First-principles data

Within harmonic free energies on RPBE//rev-vdW-DF2, AlF-covered Rh(100) (surface cell area 1.16 nm²) (remark: not checked against measurements; rough, and ignores reactions; a lower bound, as no denser layer was counted) is found to have an equilibrium surface coverage at 200 °C under 10 Pa of AlF of 13.8 per nm². atomic N adlayer on Ir(100) (surface cell area 1.19 nm²) was studied in harmonic free energies on r2SCAN+rVV10//rev-vdW-DF2 (remark: rough, and ignores reactions), where its equilibrium surface coverage at 200 °C under 10 Pa of N2 equals 0.0 per nm², its equilibrium surface coverage at 300 °C under 10 Pa of N2 equals 0.0 per nm² and its equilibrium surface coverage at 400 °C under 10 Pa of N2 equals 0.0 per nm².